DFT results

Ta5AlSi2 (I4/mcm), H_i⁰, 32-atom cell by DFT (r2SCAN) => greatest distance moved by any host atom 0.044 Å
SrRu2BGe2 (P4/mmm), C_i⁰, 24-atom cell by DFT (r2SCAN) => greatest distance moved by any host atom 0.342 Å
Pb4S3Te (Cm), H_i⁰, 32-atom cell by r²SCAN+rVV10 => greatest distance moved by any host atom 0.579 Å
PtNi4CuAl6 (P4mm), V_Al⁰ (next to 6 Al, 2 Cu and 6 Ni), 24-atom cell by DFT (r2SCAN) => greatest distance moved by any host atom 0.182 Å
Pb7Se4Te3 (Immm), neutral Te interstitial, 28-atom cell by DFT (r2SCAN) (remark: doubtful: the cell, or its vacuum, may be too small for this result) => greatest distance moved by any host atom 0.725 Å
Ga5AlAs5Sb (Pm), F_i⁰, 24-atom cell by DFT (r2SCAN) => greatest distance moved by any host atom 0.462 Å
La6RuIr2Rh (R3), Rh_i⁰, 30-atom cell by DFT (r2SCAN) => greatest distance moved by any host atom 0.109 Å
InGa5P6 (R3), P_i⁰, 24-atom cell by DFT (r2SCAN) => greatest distance moved by any host atom 1.393 Å
Bi4V2O11 (P-1), O_i⁰, 34-atom cell by hybrid DFT (HSE06) => greatest distance moved by any host atom 1.313 Å
LaTa2N4 (Cmcm), neutral N vacancy (next to 2 Ta), 42-atom cell by DFT (r2SCAN) => greatest distance moved by any host atom 0.239 Å
Ti6V7 (R-3m), neutral Ti vacancy (14-fold site), 52-atom cell by DFT (r2SCAN) => greatest distance moved by any host atom 0.921 Å
Ba2Ga3Al (Fmmm), Ba_i⁰, 24-atom cell by DFT (r2SCAN) => greatest distance moved by any host atom 1.572 Å
WIr3 (Pm-3m), neutral O interstitial, 32-atom cell by DFT (r2SCAN) => greatest distance moved by any host atom 0.233 Å
InAl4PAs4 (Imm2), H_i⁰, 50-atom cell by DFT (r2SCAN) => greatest distance moved by any host atom 0.688 Å
Zr3Co8Ni (Cm), V_Co⁰ (site 2 of 4), 36-atom cell by DFT (r2SCAN) => greatest distance moved by any host atom 0.058 Å
La3N2S (P-3m1), neutral C interstitial, 24-atom cell by DFT (r2SCAN) => greatest distance moved by any host atom 0.690 Å
Sb2STe2, V_S⁰ (3-fold site) in a sheet, 40-atom cell by hybrid DFT (HSE06) (remark: doubtful: the cells may differ in a second way, such as a distortion that only some of them made, so their differences needn't come from the stated change) => greatest distance moved by any host atom 0.860 Å
TiPt6Ga (P4/mmm), He_i⁰, 32-atom cell by DFT (r2SCAN) => greatest distance moved by any host atom 0.667 Å
Sr2GeO4 (I4/mmm), H_i⁰, 35-atom cell by DFT (PBEsol) => greatest distance moved by any host atom 0.281 Å
Zn5Se4Te (Imm2), Zn_i⁰, 30-atom cell by DFT (r2SCAN) => greatest distance moved by any host atom 0.181 Å
Ti3RuPd4 (P4/mmm), O_i⁰, 32-atom cell by DFT (r2SCAN) => greatest distance moved by any host atom 0.293 Å
SnGe14C (P3m1), C_i⁰, 48-atom cell by DFT (r2SCAN) => greatest distance moved by any host atom 0.934 Å
MgIr3 (I4/mmm), H_i⁰, 32-atom cell by DFT (r2SCAN) => greatest distance moved by any host atom 0.065 Å
In5Al3Sb8 (Cm), Al_i⁰, 48-atom cell by DFT (r2SCAN) => greatest distance moved by any host atom 0.324 Å
Na4UO5 (I4/m), neutral Na interstitial, 40-atom cell by DFT (PBEsol) => greatest distance moved by any host atom 0.499 Å
ZrTiCSe (P-6m2), Zr_i⁰, 32-atom cell by DFT (r2SCAN) => greatest distance moved by any host atom 1.909 Å
Sn6Sb2TeSe3 (P-1), Sb_i⁰, 36-atom cell by DFT (r2SCAN) => greatest distance moved by any host atom 0.752 Å
BeZn6S4Te3 (Cm), neutral Be interstitial, 28-atom cell by DFT (r2SCAN) => greatest distance moved by any host atom 2.001 Å
Al3P2As (Pm), Li_i⁰, 48-atom cell by DFT (r2SCAN) => greatest distance moved by any host atom 0.067 Å
Ti5Se8 (C2/m), B_i⁰, 26-atom cell by DFT (r2SCAN) => greatest distance moved by any host atom 0.256 Å
Ba4CaSn3O12 (Im-3m), C_i⁰, 40-atom cell by DFT (PBEsol) => greatest distance moved by any host atom 1.097 Å
Ti3CS (Cmcm), O_i⁰, 30-atom cell by DFT (r2SCAN) => greatest distance moved by any host atom 0.129 Å